Calculated properties

BaO3 in Aea2 | LDA | volume 16 Å³ per atom
TiNbWN3 in P-6, V_Ti⁰, 36 atoms per supercell, pure elements as reference | r2SCAN+SOC (remark: doubtful: it includes the strain energy of another functional's geometry) | formation energy 5.0 eV